First-principles data

Calculations on Ir on C's site in 4H-SiC in P63mc (4H polytype, quasi-cubic (k) C site, charge -1, Ir relaxed off the site, no free-carrier scattering, averaged over directions) with PBEsol (partly with r2SCAN force constants) + T-matrix and Boltzmann transport (remark: the same calculation in r2SCAN missed its lab check on dopants that give free carriers; the defect's scattering is probably a little low; rough, as it's largely extrapolated to long waves; from a small supercell, whose images affect the defect strongly) yield a kL (300 K, defect conc. 1e21 cm⁻³) of 28.9 W/mK.

Calculations on a tungsten interstitial in GaAs (charge +3, spin 3/2, about Td symmetry, nucleus: As with 4 Ga at 2.45 to 2.47 Å, 6.33 Å from the atom with the most spin, mean of 24 alike) with PBEsol on HSE06 geometries yield an arsenic-75 quadrupolar coupling constant CQ of 11.5 MHz and a spin density integrated over the atom's Voronoi cell of 0.004 electrons.

With RPBE, we obtain for near-interface Si dangling bond (back bonds: 2 Si, 1 O) in Al2O3 on Si(001) (0.6 Å into the Si from interface 2, the lower (001) face of Si against Al2O3, total charge 0, reaction: Si• + HCl → Si-Cl + H) (remark: one path at one site in one model; the released atom ends up bonded, not free; an end point may not be fully relaxed; more than one step, with one saddle converged; the path dips below its end; not checked against measurements) an Ea,rev of 1.23 eV.

Calculations on CH3CH2I* → C2H5* + I* on Ru(0001) precovered with 11.8 F/nm² (simulation cell of 1.02 nm² in the surface plane) with r2SCAN+rVV10//rev-vdW-DF2 (remark: the same calculation in rev-vdW-DF2 missed its lab check on clean surfaces' barriers; the layer rearranges into a higher form than its reference, and a lower one may exist; the barrier may be far too high, as the path may not begin at the reactant's lowest pose; only an estimate, as no saddle converged) yield an activation barrier for the back reaction starting from separately adsorbed products of 1.66 eV.

Calculations on As on Mo's site in free-standing monolayer 2H-MoS2 with HSE (remark: a lower bound, as the guest's own compounds aren't counted; not checked against measurements) yield an E_f(q = 0), Mo-rich, μ_As = μ(solid As) of 6.15 eV and an E_f(q = 0), S-rich, μ_As = μ(solid As) of 3.23 eV.

Calculations on the reaction N-H* + WF6 → N-WF5* + HF (first ligand exchange) on TiN(111) surface with every next-layer N site occupied by NH (0.93 nm² slab cell) with r2SCAN+rVV10 (remark: this method missed its lab check on barriers; a higher saddle may lie on the way; a lower path may exist; the path ends above the lowest product, and the step's own rise may be far lower) yield an overall activation energy, largest rise from any state to a later one, with desorption included of 2.06 eV.

With DD-RSH-CAM, we obtain for N on O's site in rhombohedral BaTiO3 in R3m (remark: an unsure finite-size correction; this method missed its lab check) a (4+/5+) CTL above the VBM of 1.44 eV and a (4+/5+) CTL below the CBM of 3.75 eV.

Calculations on the reaction Co(acac)3* → Co(acac)2* + acac* on Si-terminated CoSi2(111) precovered with 4.0 Si per nm² (1.49 nm² cell, acac: acetylacetonate) with RPBE//rev-vdW-DF2 (remark: the surface itself rearranges; DFT didn't follow the whole path) yield an activation barrier for the back reaction starting from separately adsorbed products of 0.85 eV.